DFT results

| crystal | space group | case | theory | remark | result |
|---|---|---|---|---|---|
| gas-phase dissociative ionization e⁻ + HfF3(NMe2) → HfF3 + NMe2⁺ (rearranged) + 2 e⁻ | - | - | r2SCAN-D4//ωB97X-D3(BJ) | not checked against measurements | thermodynamic threshold energy at 0 K 9.90 eV |
| amorphous InGaZnO_x (In/Ga/Zn molar ratio 2/1/3) | - | Zn atom (bonded to 4 O; 3.90 Å from the defect) at interstitial H (charge -1; as H on metal; nearest metals Ga at 1.6 Å, In at 1.9 Å, Zn at 2.7 Å, Zn at 3.0 Å and Ga at 3.2 Å) | LAK on r2SCAN geometries | such values missed their lab check; a learned potential made the glass; usually not the lowest form at this charge | ⁶⁷Zn C_Q -20.2 MHz |
| step Ru(acac)2(CO)2* → Ru(acac)(CO)2* + acac* on an Ru(10-15) slab carrying 5.9 preadsorbed Al per nm² | - | 1.69 nm² cell, acac: acetylacetonate | harmonic transition-state theory on rev-vdW-DF2 | this method missed its lab check on clean surfaces' barriers; the barrier may be too high, as the path starts above the reactants' lowest state; an earlier saddle may be higher; may be too fast, as any rise to the separated fragments isn't counted | log₁₀ of the forward rate constant k_f (s⁻¹) at 200 °C 6.8; log₁₀ of the forward rate constant k_f (s⁻¹) at 300 °C 7.7; log₁₀ of the forward rate constant k_f (s⁻¹) at 400 °C 8.4; base-10 logarithm of the reactive sticking coefficient at 300 °C 0.0 |
| bare Cu(110) | - | surface Cu atom (bonded to H and 7 Cu, and to Si of the adsorbate; 0.1 Å above the adsorbate-free surface's top heavy atom; one of 3 alike) beside the adsorbed product of the step SiH4 → SiH3* + H*, coverage 0.93 per nm² | RPBE ΔSCF on r2SCAN+rVV10 geometries | its lab check passed, but had no case like this; the product may have lower forms | BE(Cu 2p3/2) relative to the Fermi edge with single-line experimental calibration 933.03 eV; XPS chemical shift of Cu 2p3/2 from the substrate component 0.22 eV |
| clean MgO(100) | - | C atom (bonded to 2 H, N and C; one of 4 alike) of intact adsorbed SiH2(NEt2)2, coverage 0.57 per nm² | r2SCAN+rVV10 | - | min. C-H bond distance 1.09 Å; longest C-H bond distance 1.10 Å; C–N bond length 1.47 Å; C–C bond length 1.52 Å; Δz above the uppermost heavy atom of the adsorbate-free surface 3.0 Å |
| amorphous InGaZnO_x (In/Ga/Zn molar ratio 1/2/1) | - | In atom (bonded to 6 O; 3.38 Å from the defect) at an O vacancy with two H 2.2 and 4.7 Å away (charge +2; as one H on metal and a hydroxyl; the missing O was bonded to 2 In, 1 Ga and 1 Zn; the metals nearest to the vacant site are Zn at 2.0 Å, Ga at 2.1 Å, In at 2.5 Å, In at 2.9 Å and Ga at 3.2 Å) | HSE06 on r2SCAN geometries | such values missed their lab check, which had only other elements; a learned potential made the glass; the sign means little, as η is near 1 | ¹¹⁵In C_Q -165 MHz |
| gaseous WO(SiHCl2)F3 | - | - | ωB97X-D3(BJ) | - | total dipole moment 0.80 D |
| hydroxylated (-111) surface of monoclinic ZrO2 with 4.5 bridging OH groups per nm² | - | Br atom (in Br3Zr; bonded to Zr) of the adsorbed product of the step O-H* + ZrBr4 → O-ZrBr3* + HBr, coverage 0.75 per nm² | HSE06 ΔSCF on r2SCAN+rVV10 geometries | its lab check passed, but had no case like this; the product may have lower forms | BE(Br 3d5/2) relative to E_vac of the surface prior to adsorption (single-line experimental calibration) 73.41 eV |
| pristine α-quartz SiO2(0001) reconstructed to close the surface with siloxane bridges | - | reaction SiH2(NEt2)2 → SiH2(NEt2)* + NEt2* (dissociative adsorption), 1.44 nm² cell | RPBE//r2SCAN+rVV10 | not checked against measurements; another bond may react more easily; may be largely strain | E_rxn of the product vs. separated reactants 4.76 eV |
| wet-etch step in which aqueous HF2⁻ breaks the Al-N bond of the AlN cluster model AlCl2(H2O)-NHAl(OH)2(H2O) | - | 3 further explicit waters, etchant at 1 mol/L, a path on which the metal first binds the new group | LC-ωPBE-D3(BJ)/SMD//B3LYP-D4 | this method missed its lab check; includes the metal's uptake of water; the metal may hold too few waters; forms with a further bridge, which can be much lower, were left out | ΔG_RC relative to isolated reactants (T = 25 °C) -15.4 kJ/mol; Gibbs energy of activation Δ‡G for TS1 measured from the isolated reactants (formation of the Al-F bond, 25 °C) 8.4 kJ/mol; G(first intermediate) − G(separated reactants) at 25 °C (intermediate with the bond intact and a new non-water group on the metal) -31.2 kJ/mol; free energy of the second transition state (Al-F bond formation with 2 hydrogen transfers) with respect to the isolated reactants at 25 °C -5.3 kJ/mol; G(INT2) − G(separated reactants) at 25 °C (bond intact, new non-aqua ligand on the metal) -55.2 kJ/mol; Gibbs free energy of TS3 (Al-N bond cleavage) relative to the separated reactants at 25 °C -4.1 kJ/mol |
| aqueous cleavage of the Si-O bond of Si(CH3)2-O in the ring Si(CH3)2O(SiH2O) (a cluster model of a low-k organosilicate) by OH⁻ | - | 3 further explicit waters, etchant at 1 mol/L, direct path with no adduct | ωB97M-V/C-PCM//B3LYP-D4 | this method missed its lab check | ΔG_RC relative to isolated reactants (T = 25 °C) 36.9 kJ/mol; Gibbs free energy of the TS relative to separated reactants, Si-O formation with Si-O cleavage and H transfer, at 25 °C 39.4 kJ/mol; ΔG of the product complex vs. separated reactants (25 °C) -105.3 kJ/mol |
| 4H-SiC | P63mc | P on Si's site next to interstitial C, in its lowest form at each charge | DFT (r2SCAN) | not checked against measurements | lowest principal value of the force dipole tensor at defect charge q = 0 (positive when it dilates the crystal) 1.9 eV; median of the three elastic dipole tensor eigenvalues for the defect with charge 0 (positive when the crystal tends to expand) 4.8 eV; largest principal value of the elastic dipole tensor in charge state 0 (positive for lattice expansion) 35.6 eV |
| amorphous InGaZnO_x (In/Ga/Zn molar ratio 5/1/6) | - | Zn atom (bonded to 4 O; 3.60 Å from the defect) at interstitial H (charge -1; as H on metal; nearest metals Zn at 1.7 Å, In at 1.9 Å, Zn at 2.2 Å, Zn at 3.3 Å and In at 3.5 Å) | LAK on r2SCAN geometries | such values missed their lab check; a learned potential made the glass; usually not the lowest form at this charge | ⁶⁷Zn C_Q 26.6 MHz |
| SiH3/NiSi(111) adsorption system (Ni/Si-terminated, 8.6 CO/nm² preadsorbed) | - | 1.16 nm² cell | rev-vdW-DF2 | this method missed its lab check on clean surfaces; the surface itself rearranges; the layer rearranges into a higher form than its reference, and a lower one may exist | formation energy w.r.t. SiH4(g) + H2(g) -0.41 eV; ΔE_ads relative to the clean surface (positive = weaker adsorption) 0.46 eV |
| W | Im-3m | ordered substitutional alloy with Si occupying 1/16 of the W sites, neutral W15Si cell of symmetry Pm-3m, in tension along [100], other stresses relaxed | RPBE | not checked against measurements; earlier instabilities weren't tested | ideal tensile strength σ_ideal at the first Cauchy stress maximum 22.5 GPa; engineering strain at the peak of the tensile stress–strain curve 13.6 %; change in ideal tensile strength relative to the pure host -17.8 % |
| amorphous In-Ga-O with In:Ga = 1:5 | - | Ga atom (bonded to 4 O; 2.65 Å from the defect) at interstitial H (charge -1; as a hydroxyl; nearest metals Ga at 2.3 Å, Ga at 2.5 Å, Ga at 2.6 Å, Ga at 2.7 Å and Ga at 2.9 Å) | DFT (r2SCAN) | not checked against measurements; a learned potential made the glass; metals trap two of the electrons, and in HSE06 such forms are almost never as stable as charge +1; includes a lasting rearrangement of the glass; without the cell's charged background, about 0.2 eV higher per unit of positive charge; with the core hole its sign may differ | initial-state contribution to the Ga 1s binding energy shift from the average over Ga atoms in the defect-free film -0.27 eV; Ga 1s binding energy shift in the initial-state approximation, relative to the same atom without the defect -0.23 eV |
| (Y,W)-codoped HfO2 in the non-polar Pbcn phase, with Y on 6.25% and W on 3.12% of cation sites | - | stress-free, one quasi-random Hf29Y2WO64 cell | r2SCAN+rVV10 | - | volume per cation 36.71 Å³ |
| baddeleyite-type HfO2 | - | F_i center, charge -1, no free-carrier scattering, averaged over directions | PBEsol (partly with r2SCAN force constants) + T-matrix and Boltzmann transport | the same calculation in r2SCAN missed its lab check on dopants that give free carriers; the defect's scattering is probably a little low; the host's anharmonic force constants fit less well than usual | k_L (300 K, defect conc. 1e17 cm⁻³) 13.1 W/m·K; lattice component of the thermal conductivity at 300 K with 1 × 10¹⁸ defects per cm³ 13.1 W/m·K; κ_lat(300 K) at a defect concentration of 1×10¹⁹ cm⁻³ 12.8 W/m·K; lattice thermal conductivity κ_L (300 K, 1e20 defects/cm³) 10.6 W/m·K; lattice thermal conductivity κ_L (300 K, 1e21 defects/cm³) 5.68 W/m·K |
| non-crystalline Ta2O5 with 4.7 surface OH per nm² | - | reaction O-Ti(OiPr)3* + H2O → O-Ti(OH)(OiPr)2* + iPrOH (co-reactant's ligand exchange; following O-H* + Ti(OiPr)4 → O-Ti(OiPr)3* + iPrOH; the grafted Ti is bonded to two O and one OH of the surface), 1.27 nm² cell | r2SCAN+rVV10 | one patch of a glass that a learned potential made | TS distance between the Ti and O atoms that become bonded 1.92 Å; TS bond distance H-O, shorter of the two bonds formed in the reaction 0.99 Å; TS bond distance H-O, longer of the two bonds formed in the reaction 1.18 Å; transition-state interatomic distance of the O–H bond broken in the reaction, smaller of two values 1.23 Å; TS bond length of the longer of the two O–H bonds that are cleaved 1.77 Å; TS bond length of the Ti–O bond that is cleaved 1.98 Å |
| zinc-blende GaAs | F-43m | Ga on As's site next to a vacancy of As, charge +1, atom: Ga with 3 As at 2.40 to 2.41 Å, 3.6 Å from the defect | HSE06 ΔSCF on r2SCAN geometries | such values missed their lab check, which had only other elements; one k-point can split like atoms by about 0.3 eV | E_B(Ga 2p) − E_B(Ga 2p, perfect crystal) 0.65 eV |
| TiSi | Pnma | cleavage along the (001) plane, FeB-type structure, axes b < c < a, cut between atomic planes 1.28 Å apart, with Ti outermost on both sides | r2SCAN+rVV10 on r2SCAN geometries | not checked against measurements | relaxed cleavage energy (sum over both faces, 1×1 cell) 4.48 J m-2; ideal work of separation W_sep to create two unrelaxed surfaces 4.87 J m-2; critical stress σ_c for rigid cleavage, estimated at the r²SCAN peak-stress opening 34.0 GPa |
| reaction Ni(EtCp)2* → Ni(cyclo[C(CHCH3)CHCHCHCH])(EtCp)* + H* on Al/Ni-terminated NiAl(110) | - | - | harmonic transition-state theory on r2SCAN+rVV10//rev-vdW-DF2 | the same calculation in rev-vdW-DF2 missed its lab check on barriers; an adsorbate's ring lies on the surface, and has nearly left its metal | log10 of the backward rate constant in site⁻¹ s⁻¹ at 300 °C and unit coverages 0.6 |
| the reaction CH2CCN* → CH2CC* + N* on Al/Cu-terminated θ-CuAl2(101) | - | - | harmonic transition-state theory on r2SCAN+rVV10//rev-vdW-DF2 | the same calculation in rev-vdW-DF2 missed its lab check on barriers; the surface itself rearranges | log10 of the backward rate constant in site⁻¹ s⁻¹ at 300 °C and unit coverages 0.2 |
| wurtzite AlN | P63mc | S on N's site next to Zr on Al's site, charge +1, spin 1/2, about Cs symmetry, nucleus: S with 3 Al at 2.20 Å and 1 Zr at 2.44 Å, part of the defect, 2.44 Å from the atom with the most spin | DD-PBE0 on HSE06 geometries | - | ³³S NQCC 2.93 MHz; integrated spin magnetization in the atom's Voronoi volume 0.066 electrons |
| AlTi | P4/mmm | freestanding 1.14-nm-diameter nanowire oriented along the [110] direction, indices of the four-atom cell, 18 atoms per repeat, as Al9Ti9 | PBEsol on rescaled r2SCAN geometries | - | density of states at the Fermi level 0.972 states/(eV atom) |
| the reaction Al(C2H5)* + H* → Al* + C2H6* on Al-terminated D023-ZrAl3(110) | - | - | harmonic transition-state theory on optB88-vdW//rev-vdW-DF2 | the same calculation in rev-vdW-DF2 missed its lab check on barriers | log10 k_fwd (s⁻¹ per site, unit coverages) at 200 °C -6.3; log10 k_fwd (s⁻¹ per site, unit coverages) at 300 °C -2.9; log10 k_fwd (s⁻¹ per site, unit coverages) at 400 °C -0.5; log10 of the backward rate constant in site⁻¹ s⁻¹ at 300 °C and unit coverages -4.1 |
| interstitial Hf in amorphous Si3N4 | - | charge 0, mean over cells | PBEsol on r2SCAN geometries | not checked against measurements; a learned potential made the glass; the guest binds to a flaw of the glass in some cells; a lower path may be missing | migration energy barrier to a distance of 10 Å, referenced to the lowest site 5.48 eV |
| amorphous In-Zn-O with In:Zn = 5:1 | - | In atom (bonded to 5 O and 1 H; to 6 O without the defect; 1.94 Å from the defect) at interstitial H (charge -1; as H on metal; nearest metals In at 1.9 Å, In at 1.9 Å, In at 3.2 Å, In at 3.2 Å and In at 3.5 Å) | LAK on r2SCAN geometries | such values missed their lab check, which had only other elements; a learned potential made the glass; usually not the lowest form at this charge; includes a lasting rearrangement of the glass; the sign means little, as η is near 1 | ¹¹⁵In C_Q 244 MHz |
| solution reaction HF + Si(OH)3(CH2Si(OH)3) → Si(OH)3(CH3) + SiF(OH)3 (solvent: water) | - | undissociated molecules at 1 mol/L in pure water, no explicit solvent | ωB97M-V/SMD//B3LYP-D4 | checked against only a few measurements; the continuum hydrates HF too weakly | ΔG_rxn at 25 °C -126.7 kJ/mol; electronic energy difference ΔE_el (products minus reactants) -113.6 kJ/mol |
| α-Al2O3 | R-3c | (Ga_Al–V_Al) defect complex, charge 0, spin 3/2, about C1 symmetry, nucleus: Al with 6 O at 1.82 to 1.98 Å, 4.69 Å from the atom with the most spin, mean of 2 alike | hybrid DFT (HSE06) | a state with opposed spins is lower; the ground state is unsure; the isotropic part lacks core polarization | ²⁷Al isotropic hyperfine coupling constant -8.29 MHz; ²⁷Al anisotropic hyperfine constant b (A∥ = a + 2b) 0.48 MHz |
| HF/Si(111)-(2×2) (adatoms plus rest atoms) at 0.7 HF nm⁻², from the clean surface | - | reaction HF(g) → HF(surface, split or whole), 1.53 nm² cell | r2SCAN+rVV10 | this method missed its lab check on metals; a rebuilt layer, which a real surface needn't reach | mean energy of reaction for building up this coverage from zero -3.22 eV |
| initially bare Ir(100), after adsorbing 10.2 S per nm² | - | reaction H2S(g) → S(surface) + H2(g), 1.18 nm² cell | RPBE//r2SCAN+rVV10 | r2SCAN+rVV10 missed its lab check | mean energy of reaction for building up this coverage from zero -1.08 eV |